Simulation summary

WLu2O6 (P2_12_12_1), Nb-for-W substitution, under the most favorable growth conditions for the defect by r2SCAN with HSE06 band edges -> E_f(q = 0, EF = E_VBM) 1.99 eV, E_f(q = -1, EF = E_VBM) 3.24 eV
Ge(SeO3)2 (Pa-3), interstitial O, in the growth that favours it most by r2SCAN with HSE06 band edges -> E_f(q = +2, EF = E_VBM) 0.97 eV
alpha-Si3N4, Re-for-Si substitution, 6c position, (x, y, z) = (0.08, 0.51, 0), growth chemical potentials minimizing the defect's E_form by r2SCAN with HSE06 band edges -> E_f(q = -3, EF = E_VBM) 18.06 eV
CuBS2 (I-42d), Mg on Cu's site, in the growth that favours it most by r2SCAN with HSE06 band edges -> E_f(q = -1, EF = E_VBM) 5.45 eV
InScF4 (C2/c), O-for-F substitution, 8f (0.21, 0.46, 0.69), growth conditions giving the lowest defect formation energy by r2SCAN with HSE06 band edges -> E_f(q = 0, EF = E_VBM) 0.95 eV
GaIn3P4 (P-43m), native In interstitial, under the most favorable growth conditions for the defect by r2SCAN with HSE06 band edges -> E_f(q = +3, EF = E_VBM) 0.72 eV, E_f(q = +2, EF = E_VBM) 1.07 eV, E_f(q = +1, EF = E_VBM) 1.70 eV, E_f(q = 0, EF = E_VBM) 3.26 eV
MgSrP3O2N5 (P2_1/c), Mn-for-Mg substitution, under the most favorable growth conditions for the defect by r2SCAN with HSE06 band edges -> E_f(q = +2, EF = E_VBM) -0.72 eV, E_f(q = +1, EF = E_VBM) -0.57 eV, E_f(q = 0, EF = E_VBM) 0.94 eV
Na3Tm2InSe6 (C2/m), Mn on In's site, in the growth that favours it most by r2SCAN+rVV10 with HSE06 band edges -> E_f(q = +1, EF = E_VBM) -0.35 eV, E_f(q = 0, EF = E_VBM) 0.21 eV, E_f(q = -1, EF = E_VBM) 1.10 eV
Hf3Ba2O8 (C2/m), Al-for-Hf substitution, 4h position, fractional coordinates 0, 0.26, 0.5, optimal growth conditions for forming this defect by r2SCAN with HSE06 band edges -> E_f(q = 0, EF = E_VBM) 1.76 eV, E_f(q = -1, EF = E_VBM) 2.86 eV
TiF4 (Pnma), Nb-for-Ti substitution, 4c position, (x, y, z) = (0.07, 0.25, 0.14), growth chemical potentials minimizing the defect's E_form by r2SCAN+rVV10 with HSE06 band edges (remark: further charges may be stable) -> E_f(q = +1, EF = E_VBM) -4.93 eV, E_f(q = 0, EF = E_VBM) 0.53 eV
Bi12GeO20 (I23), Ge on Bi's site, in the growth that favours it most by r2SCAN with HSE06 band edges -> E_f(q = +1, EF = E_VBM) -0.83 eV
anatase TiO2 (I41/amd), K on Ti's site, in the growth that favours it most by r2SCAN with HSE06 band edges -> E_f(q = +3, EF = E_VBM) 3.01 eV, E_f(q = +2, EF = E_VBM) 3.84 eV, E_f(q = 0, EF = E_VBM) 6.73 eV, E_f(q = -1, EF = E_VBM) 8.10 eV, E_f(q = -3, EF = E_VBM) 11.95 eV